Calculated properties

When solid Al(PMe3)Cl3 (2 formula units per primitive cell of the P21/m molecular crystal) is calculated with r²SCAN+rVV10//rev-vdW-DF2 (remark: the same calculation in rev-vdW-DF2 missed its lab check on differences between like compounds; melting and decomposition are ignored), the log10 of the vapor pressure in Pa (25 °C) is -2.4, the log10 of the vapor pressure in Pa (75 °C) is 0.2, the log10 of the vapor pressure in Pa (125 °C) is 2.1, the log10 of the vapor pressure in Pa (175 °C) is 3.6 and the sublimation temperature at a vapor pressure of 1 Torr is 398 K.

We ran RPBE//rev-vdW-DF2 on the surface step SiCl3CH3(ads) → SiCl2CH3(ads) + Cl(ads) on CsCl-structured RuSi(110) with mixed Ru/Si termination (remark: not checked against measurements) and found that its reaction energy (each species adsorbed separately) is -0.51 eV.

We ran r²SCAN with semicore states on an O atom (bonded to 1 Ga and 3 Zn at 1.83 to 2.06 Å) in amorphous Ga-Zn mixed oxide with a molar Ga-to-Zn ratio of 1:5 (quenched, defect-free, sample ID 2) (remark: such values missed their lab check; a learned potential made the glass) and found that its quadrupole coupling C_Q of ¹⁷O is -2.75 MHz.

When a Zn atom (neighbours O at 1.93, 1.95 and 1.98 Å; H at 1.64 Å; nearest metal In at 2.82 Å; 1.64 Å from the defect) at interstitial H (charge -1; as H on metal; nearest metals Zn at 1.6 Å, In at 2.0 Å, Zn at 2.8 Å, Zn at 3.5 Å and Zn at 3.6 Å) in amorphous InGaZnO_x (In/Ga/Zn molar ratio 2/1/2) is calculated with HSE06 ΔSCF on r²SCAN geometries (remark: not checked against measurements; a learned potential made the glass; usually not the lowest form at this charge; without the cell's charged background, about 0.2 eV higher per unit of positive charge), the core-level Zn 2p binding-energy shift (relative to its element's mean in the defect-free film) is -0.36 eV.

When the gas-phase ion-pair formation e⁻ + GaCl2(OPh) → GaCl(OPh)⁺ (rearranged) + Cl⁻ + e⁻ is calculated with ωB97M-V//ωB97X-D3(BJ) (remark: not checked against measurements), the thermochemical threshold energy at 0 K is 7.94 eV.

We ran binary-encounter-Bethe (BEB) theory on Hartree-Fock orbitals with an ωB97M-V threshold on gaseous SnCl2(PMe3) (name: dichloro(trimethylphosphine)tin) (remark: not checked against measurements) and found that its peak total electron-impact ionization cross section is 22.3 Å² and its electron energy at the peak of the ionization cross section is 66 eV.

We ran BEEF-vdW on rescaled rev-vdW-DF2 geometries on outward diffusion of O at the Si-terminated CoSi2(111) surface (2.0 O atoms/nm², from its most stable site 2.58 to 5.16 Å deep to that up to 2.58 Å deep) (remark: not checked against measurements; the thin clean slab is slightly more stable with its upper planes slid) and found that its overall barrier (without zero-point energy) is 0.92 eV.

We ran PBE0-D3(BJ) on the gas-phase reaction GaCl(NMe2)2 → Ga(NMe2)2 + Cl (remark: not checked against measurements) and found that its bond dissociation enthalpy at 298 K is 436.2 kJ/mol and its reaction entropy at 298 K and 1 bar is 136 J/(mol K).

We ran r²SCAN on amorphous Ta4N (without spin, neighbours within 0.45 Å of the summed covalent radii) (remark: a learned potential made the glass) and found that its mean number of Ta neighbours of N is 5.83, its mean number of N neighbours of Ta is 1.46 and its mean number of Ta neighbours of Ta is 12.63.

When the band of the bend of GeH bonded to three Ge (the higher in wavenumber of 2 such; one mode per cell) at the reacting site after the step GeH3* → GeH* + H2(g) (at two bonded surface atoms (Ge-GeH3 and Ge-H)) on otherwise H-covered Ge(110) (1.4 nm² cell) is calculated with rev-vdW-DF2 (remark: not checked against measurements; the product may have lower forms), the infrared intensity (per cell, field normal to the surface) is 0.0 km/mol.

We ran ωB97M-V//ωB97X-D3(BJ) on the reactant complex of the gas-phase oxidative addition CoCp(CO) + N2H4 → Co(NH2)2Cp(CO) (triplet multiplicity) (remark: not checked against measurements) and found that its enthalpy at 298 K relative to the separated reactants is -60.7 kJ/mol.

When a silicon interstitial in wurtzite CdSe in P63mc, hexagonal is calculated with DD-RSH-CAM, the distance from the Si atom to its nearest neighbour, Se (charge +2) is 2.53 Å and the distance from the Si atom to its nearest neighbour, Se (charge 0) is 2.36 Å.

When the reaction SiH3Cl(g) → SiH3* + Cl* (dissociative adsorption) at neighbouring atoms of two dimers in one row (bare Ge and bare Ge) on otherwise H-passivated Si(001)-2×1 surface (2.36 nm² simulation cell) is calculated with HSE06-D3(BJ)//r²SCAN+rVV10 (remark: r2SCAN+rVV10 missed its lab check on barriers), the activation barrier (from the adsorbed state) is 0.08 eV, the transition-state energy (relative to the separated reactants) is -0.45 eV, the reverse barrier is 1.66 eV and the overall barrier (largest rise from any state to a later one) is 0.08 eV.

We ran scalar-relativistic PBE0 on an isolated pair of neutral Co and Au atoms (lowest electronic state found, head-on collision, by centre-of-mass energy) (remark: not checked against measurements) and found that its distance of closest approach (at 1 eV) is 1.873 Å, its distance of closest approach (at 3 eV) is 1.777 Å, its distance of closest approach (at 10 eV) is 1.593 Å, its distance of closest approach (at 30 eV) is 1.370 Å, its distance of closest approach (at 100 eV) is 1.103 Å and its distance of closest approach (at 300 eV) is 0.872 Å.

When the reaction Ru(C5H5)* + H2 → RuH* + CpH on hydroxylated monoclinic ZrO2(-111), with 4.5 bridging OH per nm², carrying the product of O-H* + RuCp2 → O-Ru(C5H5)* + CpH (1.33 nm² cell, gas at 10 Pa) is calculated with transition-state theory on optB88-vdW//r²SCAN+rVV10 (remark: not checked against measurements; a lower path may exist; the precursor's own reaction is doubtful; the product can fall back, so it assumes a further step that takes 1 s; with estimated vibrations), the log10 of the net rate per site in s⁻¹, ignoring competing reactions (150 °C) is -23.1, the log10 of the net rate per site in s⁻¹, ignoring competing reactions (250 °C) is -18.2, the log10 of the net rate per site in s⁻¹, ignoring competing reactions (350 °C) is -14.9 and the log10 of the net rate per site in s⁻¹, ignoring competing reactions (450 °C) is -13.9.

We ran transition-state theory on HSE06-D3(BJ)//r²SCAN+rVV10 on the reaction Mo(CO)6 → MoC6O6(NH2)* (in which the surface's Si-N bond parts, with what it took from the surface in brackets) at a full inhibitor layer of trichloro(propyl)silane (bound by Si(nPr)Cl3 + H* → SiC3H7Cl2* + HCl; 2.6 per nm²), less one molecule per cell, on amorphous Si3N4 with 4.3×10¹⁴ cm⁻² NH2 and 4.3×10¹⁴ cm⁻² NH (1.16 nm² supercell, gas pressure 10 Pa) (remark: not checked against measurements; from a constrained structure, not a true saddle; its edge-sharing tetrahedra may be unusually reactive; one patch of a glass that a learned potential made; the slab has a lower form; with estimated vibrations) and found that its log10 of the rate constant of the reaction from the adsorbed state in s⁻¹ (250 °C) is -7.4.

When vacancy-compensated Mg-doped Pca2₁ Hf0.5Zr0.5O2, Mg on 3.12% of cation sites and vacancies on 1.56% of O sites (coherent with the (111) plane of the polar phase at -1% biaxial strain, in its own most stable orientation, one SQS supercell (Zr16Hf15MgO63)) is calculated with DFT-LDA (remark: not checked against measurements), the shortest edge of the pseudocubic cell is 4.987 Å, the middle edge of the pseudocubic cell is 5.008 Å and the longest edge of the pseudocubic cell is 5.166 Å.

We ran rev-vdW-DF2 on solid Ga2(OtBu)2(Me)2Cl2 (2 formula units per primitive cell of the P21/c molecular crystal) and found that its mean Ga-Cl bond length is 2.217 Å, its mean Ga-O bond length is 1.937 Å, its mean Ga-C bond length is 1.946 Å, its shortest intermolecular Cl-H contact is 2.73 Å, its shortest intermolecular H-H contact is 2.39 Å and its shortest intermolecular C-H contact is 3.02 Å.

When antisite carbon on the silicon sublattice neighboring substitutional oxygen on the carbon site in 4H-SiC in P63mc, hexagonal (energetically preferred configuration in each charge state) is calculated with HSE (remark: not checked against measurements), the transition level above the valence band top at a hydrostatic volume change of -1.5% (+2/+1) is 1.329 eV, the transition level above the valence band top at a hydrostatic volume change of +1.5% (+2/+1) is 1.302 eV, the transition level above the valence band top at -2% biaxial strain in the (001) plane (+2/+1) is 1.273 eV, the transition level above the valence band top at +2% biaxial strain in the (001) plane (+2/+1) is 1.196 eV, the transition level above the valence band top at -1% strain under uniaxial stress along [100] in the most favourable orientation (+2/+1) is 1.243 eV and the transition level above the valence band top at +1% strain under uniaxial stress along [100] in the most favourable orientation (+2/+1) is 1.268 eV.

When an O atom (bonded to 2 In and 1 Zn; to 2 In and 2 Zn without the defect; 3.50 Å from the defect) at an O vacancy (charge 0; the missing O was bonded to 2 In and 2 Zn; nearest metals Zn at 1.6 Å, In at 1.9 Å, In at 2.2 Å, Zn at 2.4 Å and In at 3.5 Å) in amorphous InGaZnO_x (In/Ga/Zn molar ratio 2/1/1) is calculated with r²SCAN (remark: not checked against measurements; a learned potential made the glass; with the core hole its sign may differ), the initial-state O 1s binding-energy shift (relative to its element's mean in the defect-free film) is -0.43 eV and the initial-state O 1s binding-energy shift (relative to the same atom without the defect) is -0.32 eV.

When the aqueous cleavage of the B-O bond of B(OH)2-OSi(OH)3 (a cluster model of borosilicate glass) by HO2⁻ (keeping its O-O bond) (3 further explicit waters, etchant at 1 mol/L, associative path) is calculated with ωB97M-V/SMD//B3LYP-D4 (remark: this method missed its lab check), the Gibbs energy barrier at 25 °C (largest rise from the reactants or any minimum reached first) is 49.6 kJ/mol and the log10 of the Eyring rate per bond in s⁻¹ (25 °C, 1 mol/L of etchant) is 4.1.

When [Ru(C6H4N3)(H2O)5]+ (solvent: water) (octahedral, singlet, ligand bound by 1 ring N; ligand, in any protonation state: benzotriazole) is calculated with B3LYP-D4/C-PCM with no outer waters, the O-H bond length of the most positive H is 0.972 Å, the zero-point energy is 585.0 kJ/mol and the coordination number of Ru is 6.

When a B atom (bonded to 3 F, and to O of the surface) of intact adsorbed BF3 on OH-terminated α-cristobalite SiO2(101) bearing 4.9 single Si–OH groups per square nanometer (adsorption density 0.61 nm⁻²) is calculated with PBEsol ΔSCF on r²SCAN+rVV10 geometries (remark: not checked against measurements), the core-level B 1s binding-energy shift (relative to B bonded to 3 F in gaseous BF3) is -2.22 eV.

We ran LAK on Sn3Lu5 in P63/mcm, hexagonal (structure optimized with r2SCAN) and found that its mean Fermi velocity is 3.17 ×10⁵ m/s.